First-principles data

When the second transition state for Ti–O bond cleavage by aqueous Cl⁻ in the TiO2 cluster model Ti(OH)3-OTi(OH)3 (3 further explicit waters, etchant at 1 mol/L, a path on which the metal first binds the new group; at this point: Ti-O breaks) is calculated with ωB97M-V/SMD//B3LYP-D4, the Ti-O Wiberg bond order (bond to the leaving group) is 0.10, the intrinsic atomic orbital charge on the central Ti is 1.33 e and the intrinsic atomic orbital charge on the leaving O is -0.79 e.

When the third transition state in the aqueous cleavage of the Ti-O bond of Ti(OH)3-OSi(OH)3 (a cluster model of a silicate of Ti) by HF with H3O⁺ (3 further explicit waters, etchant at 1 mol/L, its parts already together, a path on which the metal first binds the new group; at this point: Ti-O breaks) is calculated with ωB97M-V/SMD//B3LYP-D4, the Ti-O Wiberg bond order (bond to the leaving group) is 0.04, the intrinsic atomic orbital charge on the central Ti is 1.57 e and the intrinsic atomic orbital charge on the leaving O is -0.91 e.

When the transition state in the aqueous cleavage of the Ti-O bond of Ti(OH)2F-OTi(OH)3 (a cluster model of TiO2) by OH⁻ (3 further explicit waters, etchant at 1 mol/L, hydrolysis; at this point: Ti-O breaks) is calculated with ωB97M-V/SMD//B3LYP-D4, the Ti-O Wiberg bond order (bond to the leaving group) is 0.07, the intrinsic atomic orbital charge on the central Ti is 1.53 e and the intrinsic atomic orbital charge on the leaving O is -0.82 e.

We ran ωB97M-V/SMD//B3LYP-D4 on Ti(OH)3-OSi(OH)3(aq) (before reaction begins at the bond denoted by the dash) and found that its Ti-O Wiberg bond order (bond to the leaving group) is 0.88, its intrinsic atomic orbital charge on the central Ti is 1.55 e, its intrinsic atomic orbital charge on the leaving O is -0.91 e, its HOMO energy is -11.263 eV and its LUMO energy (may be a diffuse state) is 0.496 eV.

We ran ωB97M-V/SMD//B3LYP-D4 on the fourth transition state in the aqueous cleavage of the Ti-O bond of Ti(OH)2F-OTi(OH)3 (a cluster model of TiO2) by H2O2 (keeping its O-O bond) (3 further explicit waters, etchant at 1 mol/L, a path on which the metal first binds the new group; at this point: H transfer) and found that its Ti-O Wiberg bond order (bond to the leaving group) is 0.70, its intrinsic atomic orbital charge on the central Ti is 1.51 e and its intrinsic atomic orbital charge on the leaving O is -0.80 e.

When the second transition state in the aqueous cleavage of the Ti-O bond of Ti(OH)3-OSi(OH)3 (a cluster model of a silicate of Ti) by HF with H3O⁺ (3 further explicit waters, etchant at 1 mol/L, its parts already together, a path on which the metal first binds the new group; at this point: H transfer) is calculated with ωB97M-V/SMD//B3LYP-D4, the Ti-O Wiberg bond order (bond to the leaving group) is 0.45, the intrinsic atomic orbital charge on the central Ti is 1.49 e and the intrinsic atomic orbital charge on the leaving O is -0.92 e.

We ran ωB97M-V/SMD//B3LYP-D4 on the first saddle point on the reaction path for Ti–O bond rupture by HCl in water-solvated Ti(OH)3-OTi(OH)3 (cluster model for TiO2) (3 further explicit waters, etchant at 1 mol/L, its parts already together, a path on which the metal first binds the new group; at this point: Ti-Cl forms) and found that its Ti-O Wiberg bond order (bond to the leaving group) is 0.90, its intrinsic atomic orbital charge on the central Ti is 1.47 e, its intrinsic atomic orbital charge on the leaving O is -0.72 e and its Ti-Cl Wiberg bond order (forming bond) is 0.18.

We ran ωB97M-V/SMD//B3LYP-D4 on the second transition state in the aqueous cleavage of the Ti-O bond of TiF3-OTi(OH)3 (a cluster model of TiO2) by HF2⁻ (3 further explicit waters, etchant at 1 mol/L, a path on which the metal first binds the new group; at this point: Ti-F forms and H transfer) and found that its Ti-O Wiberg bond order (bond to the leaving group) is 0.93, its intrinsic atomic orbital charge on the central Ti is 1.64 e, its intrinsic atomic orbital charge on the leaving O is -0.73 e and its Ti-F Wiberg bond order (forming bond) is 0.06.

When the second intermediate in the aqueous cleavage of the Ti-O bond of Ti(OH)3-OSi(OH)3 (a cluster model of a silicate of Ti) by F⁻ (3 further explicit waters, etchant at 1 mol/L, a path on which the metal first binds the new group; at this point: with the bond whole and a new group other than water on the metal) is calculated with ωB97M-V/SMD//B3LYP-D4, the Ti-O Wiberg bond order (bond to the leaving group) is 0.24, the intrinsic atomic orbital charge on the central Ti is 1.48 e, the intrinsic atomic orbital charge on the leaving O is -0.88 e and the Ti-F Wiberg bond order (new bond) is 0.67.

When the first intermediate along the pathway for aqueous Ti–O cleavage by H3PO4 in TiO2 modeled as the TiF3-OTi(OH)3 cluster (3 further explicit waters, etchant at 1 mol/L, a path on which the metal first binds the new group; at this point: with the bond whole and a new group other than water on the metal) is calculated with ωB97M-V/SMD//B3LYP-D4, the Ti-O Wiberg bond order (bond to the leaving group) is 1.18, the intrinsic atomic orbital charge on the central Ti is 1.61 e and the intrinsic atomic orbital charge on the leaving O is -0.71 e.

We ran ωB97M-V/SMD//B3LYP-D4 on the first intermediate along the pathway for aqueous Ti–O cleavage by NH3 in TiO2 modeled as the Ti(OH)3-OTi(OH)3 cluster (3 further explicit waters, etchant at 1 mol/L, a path on which the metal first binds the new group; at this point: with the bond whole and a new group other than water on the metal) and found that its Ti-O Wiberg bond order (bond to the leaving group) is 0.57, its intrinsic atomic orbital charge on the central Ti is 1.39 e, its intrinsic atomic orbital charge on the leaving O is -0.76 e and its Ti-N Wiberg bond order (new bond) is 0.37.

We ran ωB97M-V/SMD//B3LYP-D4 on the fourth transition state in the aqueous cleavage of the Ti-O bond of Ti(OH)3-OTi(OH)3 (a cluster model of TiO2) by H2PO4⁻ (3 further explicit waters, etchant at 1 mol/L, a path on which the metal first binds the new group; at this point: Ti-O breaks) and found that its Ti-O Wiberg bond order (bond to the leaving group) is 0.32, its intrinsic atomic orbital charge on the central Ti is 1.50 e and its intrinsic atomic orbital charge on the leaving O is -0.79 e.